Formula; System; Theory; Remark; Result
Ba-substituted m-phase ZrO2 (P21/c) with a Ba cation fraction of 6.25% and a compensating O-vacancy fraction of 3.12%; epitaxially strained to the (001) plane of the polar phase at +2% biaxial strain, in its own lowest-energy orientation, single Zr30Ba2O62 SQS; GGA-PBEsol; not checked against measurements; "shortest cell edge in the pseudocubic setting 5.150 angstrom; pseudocubic lattice parameter bpc, with apc ≤ bpc ≤ cpc 5.167 angstrom; longest edge of the pseudocubic cell 5.405 angstrom"
gas-phase reaction SnH3(OtBu) → SnH2 + tBuOH; -; transition-state theory on PBE0-D3(BJ); not checked against measurements; "log10 of the high-pressure-limit rate constant in s⁻¹ at 200 °C -7.3; log10 of the high-pressure-limit rate constant in s⁻¹ at 300 °C -3.7; log10 of the high-pressure-limit rate constant in s⁻¹ at 400 °C -1.1"
*Ta(NH2)Br3 + *H → *Ta(NH2)Br2 + *HBr step over N-terminated ε-phase TaN(10-11); -; RPBE//rev-vdW-DF2; "the surface itself rearranges; only an estimate, as no saddle converged"; barrier height from the separately adsorbed reactants 5.26 eV
amorphous InGaZnO4 of low density (5.24 g/cm³); O atom (bonded to 2 In and 1 Zn at 1.90 to 2.07 Å), defect-free, quenched sample 7; HSE06 on r2SCAN geometries; "such values missed their lab check; a learned potential made the glass"; ¹⁷O C_Q 4.24 MHz
oxygen interstitial defect in amorphous In-Ga-Zn oxide of metal composition In:Ga:Zn = 1:1:2; site forming a peroxide in charge state 0, one O bonded to Zn (2.01 Å) and In (2.17 Å), the other to Zn (1.97 Å) and In (2.29 Å); HSE06 hybrid DFT; "a learned potential made the glass; not checked against measurements, and a related check on crystals missed; the RPA puts such levels lower in energy; one site in one model; includes a lasting rearrangement of the glass"; Ec − ε(0/2−) 0.92 eV
the reaction SiH2Cl* → SiH2* + Cl* on Si-terminated tetragonal WSi2(112); -; harmonic transition-state theory on rev-vdW-DF2; this method missed its lab check on barriers; "log₁₀ of the forward rate constant kf (s⁻¹) at 200 °C 6.7; log₁₀ of the forward rate constant kf (s⁻¹) at 300 °C 7.7; log₁₀ of the forward rate constant kf (s⁻¹) at 400 °C 8.3; log10(k_rev/s⁻¹) at 300 °C, per site at unit coverages 3.4"
gas-phase ligand exchange between BCl3 and Zn(C2H5)2 to form BCl2CH2CH3 and Zn(C2H5)Cl; -; ωB97M-V//ωB97X-D3(BJ); -; "Eckart tunneling correction factor for the highest transition state at 100 °C 1.1; Eckart tunneling correction factor for the highest transition state at 200 °C 1; Eckart tunneling correction factor for the highest transition state at 300 °C 1; Eckart tunneling correction factor for the highest transition state at 400 °C 1"
fifth transition state in the aqueous oxidation of the Si-H bond of SiHF2-H by HO2⁻; "3 further explicit waters, etchant at 1 mol/L, multistep oxidation; at this point: H-O forms, Si-H breaks, O-O breaks and H transfer"; ωB97M-V/SMD//B3LYP-D4; probably too high, as this functional overestimates saddles with a long O-O bond; "WBI(Si–H_leaving) 0.48; charge of the central Si in Knizia's intrinsic atomic orbital scheme 1.57 e; IAO charge q(H) of the leaving atom -0.14 e"
a-In–Ga–Zn–O with cation ratio In:Ga:Zn = 4:2:3; "Ga atom (bonded to 5 O; 3.82 Å from the defect) at an O vacancy holding two H (charge +2; as one H on metal and a hydroxyl; the missing O was bonded to 3 In and 1 Zn; nearest metals In at 2.0 Å, Zn at 2.1 Å, In at 2.3 Å, In at 2.7 Å and Ga at 3.1 Å)"; r2SCAN meta-GGA; "not checked against measurements; a learned potential made the glass; without the cell's charged background, about 0.2 eV higher per unit of positive charge; with the core hole its sign may differ"; "initial-state gallium 1s core-electron binding energy minus its mean value in the film without defects -0.09 eV; Ga 1s BE shift (initial state only, same atom, defective minus pristine) 0.10 eV"
pseudomorphic Os film on Au(100); -; r2SCAN+rVV10; -; coherency strain relative to bcc (100) with the same volume per atom (tensile positive) -4.3 %
sp²-bonded amorphous phase of BN; reaction B-N + H2 → B-H + H-N of one molecule with one B-N bond, with the unreacted molecule adjacent to a single typical 1.46 Å bond, target B 3-fold coordinated by N, leaving N 3-fold by B at 119° and 129° to the bond; r2SCAN+rVV10; the glass is a bond-switching model; "distance of the departing nitrogen atom from the attacked boron atom 1.46 angstrom; d(B–H) between the attacked atom and the attacking atom from the molecule 3.23 angstrom; H(attacking)–H(transferred) distance 0.75 angstrom; N(leaving)–H(transferred) distance 3.18 angstrom"
(2×1)-reconstructed Ge(100) surface with each dimer atom capped by a single H; ordered monolayer of the alkyne C12H5F17 (Ge-H* + R-C≡CH → Ge-CH=CHR*, R = 1H,1H,2H,2H-perfluorodecyl), coverage 3.13 molecules nm⁻², 2 per surface cell; rev-vdW-DF2; not checked against measurements; "per-molecule reaction energy ΔEr (from the uncoated surface and gaseous reactant, ΔEr < 0 favorable) -2.52 eV; energy change per unit area on reaction of the gas with the uncoated surface (negative if energy is released) -7.9 eV/nm²"